| Crystal | Space group | Functional | Result |
|---|---|---|---|
| tetragonal intermetallic La6AgIn | I4/mmm | r2SCAN meta-GGA | first-neighbor distance r(La–Ag) 3.36 Å; first-neighbor distance r(La–In) 3.36 Å; smallest lanthanum–lanthanum separation d_min 3.38 Å |
| monoclinic iron cobalt phosphide (FeCo3P4) | Pm | r2SCAN meta-GGA | first-neighbor distance r(Fe–P) 2.17 Å; first-neighbor distance r(Co–P) 2.18 Å |
| triclinic K2MoCl4F2 | P-1 | r2SCAN+U | first-neighbor distance r(Mo–F) 1.94 Å; first-neighbor distance r(Mo–Cl) 2.38 Å; first-neighbor distance r(K–F) 2.75 Å |
| orthorhombic Cs2Al2Si3S10 | Fdd2 | r2SCAN+rVV10 | first-neighbor distance r(Si–S) 2.10 Å; first-neighbor distance r(Al–S) 2.25 Å; first-neighbor distance r(Cs–S) 3.50 Å |
| hexagonal Ba(OH)Br (barium hydroxybromide) | P63mc | r2SCAN meta-GGA | first-neighbor distance r(O–H) 0.97 Å; first-neighbor distance r(Ba–O) 2.67 Å; first-neighbor distance r(H–Br) 3.10 Å |
| tetragonal scandium titanium cobalt boride (Sc2TiCo5B2) | P4/mbm | r2SCAN meta-GGA | first-neighbor distance r(Co–B) 2.07 Å; first-neighbor distance r(Ti–Co) 2.53 Å; first-neighbor distance r(Sc–B) 2.54 Å |
| monoclinic intermetallic V4Rh3Ir2 | C2/m | r2SCAN meta-GGA | first-neighbor distance r(V–Rh) 2.59 Å; first-neighbor distance r(V–Ir) 2.62 Å |
| hexagonal intermetallic ThGaAl | P-6m2 | r2SCAN meta-GGA | first-neighbor distance r(Ga–Al) 2.48 Å; first-neighbor distance r(Th–Al) 3.27 Å |
| tetragonal intermetallic La2NiAl10 | I4/mmm | r2SCAN meta-GGA | smallest aluminum–aluminum separation d_min 2.52 Å; first-neighbor distance r(Ni–Al) 2.52 Å; first-neighbor distance r(La–Al) 3.26 Å |
| tetragonal calcium iridium zinc silicide (CaIr2ZnSi) | P4/nmm | r2SCAN meta-GGA | first-neighbor distance r(Ir–Si) 2.32 Å; first-neighbor distance r(Ir–Zn) 2.55 Å; first-neighbor distance r(Ca–Ir) 3.06 Å |
| monoclinic nickel iridium sulfide (NiIrS4) | P21/c | r2SCAN meta-GGA | smallest sulfur–sulfur separation d_min 2.12 Å; first-neighbor distance r(Ir–S) 2.34 Å; first-neighbor distance r(Ni–S) 2.34 Å |
| rhombohedral Ba2Pd6BAs | R-3m | r2SCAN meta-GGA | first-neighbor distance r(Pd–B) 2.12 Å; first-neighbor distance r(Pd–As) 2.62 Å; first-neighbor distance r(Ba–Pd) 3.19 Å |
| tetragonal CsSrH2F | P4/mmm | r2SCAN meta-GGA | first-neighbor distance r(Sr–F) 2.38 Å; first-neighbor distance r(Sr–H) 2.42 Å; first-neighbor distance r(Cs–H) 3.40 Å |
| orthorhombic cesium lithium thorium telluride (CsLiThTe3) | Cmcm | r2SCAN+rVV10 | first-neighbor distance r(Li–Te) 2.77 Å; first-neighbor distance r(Th–Te) 3.12 Å; first-neighbor distance r(Cs–Te) 3.81 Å |
| tetragonal intermetallic ScHfIn | I4mm | r2SCAN meta-GGA | first-neighbor distance r(Hf–In) 3.11 Å; first-neighbor distance r(Sc–Hf) 3.11 Å |
| C7H5BrClNO2 | P1 | r2SCAN+rVV10 | first-neighbor distance r(C–H) 1.08 Å; first-neighbor distance r(C–O) 1.21 Å; first-neighbor distance r(C–N) 1.32 Å; smallest carbon–carbon separation d_min 1.38 Å; first-neighbor distance r(C–Cl) 1.73 Å; first-neighbor distance r(C–Br) 1.89 Å |
| rhombohedral lithium manganese vanadium sulfide (Li3Mn3VS8) | R-3m | r2SCAN meta-GGA | first-neighbor distance r(V–S) 2.41 Å; first-neighbor distance r(Mn–S) 2.42 Å; first-neighbor distance r(Li–S) 2.58 Å |
| orthorhombic terbium ruthenium boride (TbRuB2) | Pnma | r2SCAN meta-GGA | smallest boron–boron separation d_min 1.76 Å; first-neighbor distance r(Ru–B) 2.23 Å; first-neighbor distance r(Tb–B) 2.64 Å |
| tetragonal intermetallic TaNb14V | P4/mmm | r2SCAN meta-GGA | smallest niobium–niobium separation d_min 2.84 Å; first-neighbor distance r(Nb–V) 2.84 Å; first-neighbor distance r(Ta–Nb) 2.86 Å |
| tetragonal PaTcPO | P4/nmm | r2SCAN meta-GGA | first-neighbor distance r(Tc–P) 2.34 Å; first-neighbor distance r(Pa–O) 2.38 Å |
| monoclinic intermetallic Ni3Pt7 | C2/m | r2SCAN meta-GGA | first-neighbor distance r(Ni–Pt) 2.61 Å |
| trigonal strontium palladium phosphide (Sr2Pd12P7) | P-3 | r2SCAN meta-GGA | first-neighbor distance r(Pd–P) 2.35 Å; first-neighbor distance r(Sr–P) 3.12 Å |
| tetragonal molybdenum iron gallium nitride (Mo2FeGaN) | P4/mmm | r2SCAN meta-GGA | first-neighbor distance r(Fe–N) 1.88 Å; first-neighbor distance r(Mo–N) 2.05 Å; first-neighbor distance r(Mo–Ga) 2.79 Å |
| orthorhombic barium calcium copper antimonide (BaCaCuSb2) | Cmc21 | r2SCAN+rVV10 | first-neighbor distance r(Cu–Sb) 2.67 Å; first-neighbor distance r(Ca–Cu) 3.08 Å; first-neighbor distance r(Ba–Sb) 3.46 Å |